a-InGaZnO₄ at a low density of 5.24 g/cm³, O atom (bonded to 2 Ga and 1 Zn; 3.94 Å from the defect) at an O vacancy (charge +2; the missing O was bonded to 2 Ga and 1 Zn; nearest metals Ga at 2.3 Å, Ga at 2.8 Å, Zn at 3.4 Å and In at 4.0 Å)
functional: r2SCAN
remark: such values missed their lab check; a learned potential made the glass
C_Q(¹⁷O): 5.54 MHz
EFG tensor asymmetry: 0.42